HSE03 run on Mn3FeAl4 (space group P4/mmm), +3% biaxial strain in the (110) plane (remark: doubtful: it relaxed to a cell whose proportions differ from the given one's by over 8%) finished: calculated electronic band gap = 0.00 eV